Formula	Symmetry	Case	Method	Remark	Result
(101) tetragonal Zr₄NbGa₃ surface	No. 140	thickness t = 11.7 Å	HSE06 hybrid DFT	-	density of states N(E) averaged over approximately EF ± 0.2 eV 0.741 states/eV per atom
(001) tetragonal PtCu₂ surface	No. 141	thickness t = 11.1 Å	HSE12s	-	density of states N(E) averaged over approximately EF ± 0.2 eV 0.270 states/eV per atom
(010) orthorhombic TaCo₆Al₅ surface	No. 65	thickness t = 12.2 Å	HSE06 hybrid DFT	-	density of states N(E) averaged over approximately EF ± 0.2 eV 0.289 states/eV per atom; spin polarization P close to the Fermi level 2.78 %; max. atomic spin moment ms 1.435 μ_B
tetragonal Sc₅RuPd₄	No. 123	-	DFT (PBEsol)	-	density of states N(E) averaged over approximately EF ± 0.2 eV 0.521 states/eV per atom; G_Hill 50.23 GPa; VRH-averaged elastic modulus E 133.6 GPa; C11 200.6 GPa; C12 94.07 GPa; C13 99.56 GPa
ordered LaAs₀.₅Sb₀.₅	-	(110) film, slab thickness ca. 9 Å, Miller indices {100} referred to the underlying cubic lattice	HSE06 hybrid DFT	-	density of states N(E) averaged over approximately EF ± 0.2 eV 0.040 states/eV per atom
Ta₂Co₃Sn	-	(10-10) film, around 13 Å in thickness, indices relative to the ordered structure's axes, outermost Co exchanged for Ni	DFT-LDA	-	density of states N(E) averaged over approximately EF ± 0.2 eV 1.255 states/eV per atom
(101̄0) trigonal MnHfSb₂ surface	No. 164	thickness t = 6.9 Å	DFT (PBEsol)	-	density of states N(E) averaged over approximately EF ± 0.2 eV 0.637 states/eV per atom; spin polarization P close to the Fermi level -3.22 %; max. atomic spin moment ms 3.458 μ_B
YCoAl₂	-	(001) film, ≈14 Å thick, Al → Si substitution at the outermost Al sites	DFT-LDA	-	density of states N(E) averaged over approximately EF ± 0.2 eV 0.681 states/eV per atom
(101) tetragonal Sc₄Zr₅ surface	No. 139	thickness t = 8.1 Å	r2SCAN+D3(BJ)+SOC	-	density of states N(E) averaged over approximately EF ± 0.2 eV 1.253 states/eV per atom
(0001) trigonal Ni₂ZnAl₂ surface	No. 164	thickness t = 4.9 Å	DFT-LDA	doubtful	density of states N(E) averaged over approximately EF ± 0.2 eV 0.484 states/eV per atom
tetragonal SrPdRuGe₂	No. 119	-	r2SCAN+SOC	-	density of states N(E) averaged over approximately EF ± 0.2 eV 0.312 states/eV per atom
Pt₂B	-	(010) film, ≈8 Å thick, Pt → Pd substitution at the outermost Pt sites	DFT (PBEsol)	doubtful	density of states N(E) averaged over approximately EF ± 0.2 eV 0.341 states/eV per atom